First-principles data

Au3Zn2 (C2/m) | GGA-PBEsol | lattice parameter a 4.623 Å | b 14.79 Å | cell length c 3.024 Å | D_calc 15.29 g/cm3 | avg. NN distance r_NN 2.691 Å | average bond length from Au to its 12 closest atoms 2.838 Å